formula; space group; system; functional; remark; result
amorphous ternary oxide containing gallium and zinc in a mole ratio of 5 to 1; -; "Ga atom (neighbours O at 1.89, 1.95, 1.95, 1.99 and 2.02 Å; nearest metal Ga at 2.92 Å; 1.82 Å from the defect) at an O vacancy (charge +2; the missing O was bonded to 3 Ga; nearest metals Ga at 1.8 Å, Ga at 1.9 Å, Ga at 2.6 Å, Ga at 3.2 Å and Ga at 3.3 Å)"; r2SCAN ΔSCF; "not checked against measurements; a learned potential made the glass; includes a lasting rearrangement of the glass; without the cell's charged background, about 0.2 eV higher per unit of positive charge"; Ga 2p XPS binding energy shift vs. the mean over Ga atoms in the defect-free film 0.37 eV
surface reaction Si3H8_ad → SiH3SiHSiH3_ad + H_ad on Si-terminated NbSi2(10-12) in the presence of 9.1 coadsorbed Cl per nm²; -; in-plane cell area 1.53 nm²; harmonic transition-state theory on RPBE//rev-vdW-DF2; "the surface itself rearranges; an adsorbed state may be short-lived; it may split as it lands; the layer has a lower arrangement that the search missed; the barrier may be too high, as the path starts above the reactants' lowest state; the layer rearranges into a higher form than its reference, and a lower one may exist; the search may have missed a lower arrangement of the layer; may include a further rebuilding of the surface; the reactant is unbound in this method, so this means little"; "log10 of the forward rate coefficient in s⁻¹ at 200 °C -16.7; log10 of the forward rate coefficient in s⁻¹ at 300 °C -11.8; log10 of the forward rate coefficient in s⁻¹ at 400 °C -8.3"
amorphous ternary oxide containing indium and zinc in a mole ratio of 1 to 1; -; "O atom (bonded to 3 In and 2 Zn; 3.99 Å from the defect) at interstitial H (charge +1; as a hydroxyl; nearest metals Zn at 2.5 Å, In at 2.6 Å, In at 2.6 Å, In at 2.7 Å and In at 3.1 Å)"; r²SCAN; "such values missed their lab check; a learned potential made the glass; includes a lasting rearrangement of the glass"; "C_Q (e²qQ/h) of ¹⁷O 1.11 MHz; quadrupolar asymmetry parameter η_Q 0.21"
Si2N2O in the amorphous state; -; reaction Si-N + HCl → Si-Cl + H-N of one molecule with one Si-N bond, one representative 1.76 Å bond, attacked Si coordinated by 1 O and 3 N, leaving N by 3 Si at 134° and 139° to that bond; PBE0-D3(BJ) on r2SCAN+rVV10 geometries; "the same calculation in r2SCAN+rVV10 missed its lab check on reaction energies; a learned potential made the glass"; product-state energy with the free molecule plus empty glass as the zero of energy (negative = more stable) 1.19 eV
step Si3H8* → SiH3SiHSiH3* + H* on Si-precovered CsCl-type RuSi(110) (Ru/Si termination, 14.4 Si nm⁻²); -; in-plane cell area 0.97 nm²; r2SCAN+rVV10//rev-vdW-DF2; "the same calculation in rev-vdW-DF2 missed its lab check on clean surfaces' barriers; the surface itself rearranges"; "forward activation barrier from the adsorbed reactant 0.67 eV; reverse activation barrier from the separately adsorbed products 1.13 eV; apparent activation energy relative to the gas-phase reactant 0.16 eV"
reaction MoHCp(CO)3* + O* → MoHCp(CO)2* + CO2* on Mo(110) precovered with 11.4 O per nm²; -; in-plane cell area 1.75 nm²; rev-vdW-DF2; "the layer has a lower arrangement that the search missed; the barrier may be far too high, as the path may not begin at the reactant's lowest pose; the layer rearranges into a higher form than its reference, and a lower one may exist"; "Mo-C separation at the saddle point for the dissociating bond 2.93 Å; length of the forming C-O bond in the transition state 1.24 Å; modulus of the imaginary harmonic frequency of the transition structure on a rigid slab 246 cm⁻¹; net Bader charge on the adsorbate in the activated complex -0.84 e; E_ZPE(TS) − E_ZPE(IS) 0.04 eV"
ferroelectric orthorhombic (Pca2_1) Hf0.5Zr0.5O2(001) sandwiched between short-circuited Si-terminated CoSi2(001) electrodes; -; 8 cation planes thick, ordered alloy, fluorite-type CoSi2 strained to fit the film, abrupt single-domain model, polarization counted from cubic fluorite, with 1/2 O added for each outermost cation at its top interface, polarized toward the top interface; PBEsol with a finer k-mesh on r2SCAN+rVV10 geometries; "not checked against measurements; the electrode is strained by up to 5.1%; includes any change in the interface's reconstruction"; uncorrected change in energy on oxygen uptake by the stoichiometric interface, with O2 at 0 K as reference -3.74 eV per O added
ZnTe; F-43m; Ge on Zn's site, net spin 1 μB at charge +1 and 0 μB at charge 0; r²SCAN; -; "offset ΔQ of the potential energy curve minima for charge states +1 and 0 2.89 amu^½ Å; largest single-atom relaxation between charge states +1 and 0 0.11 Å"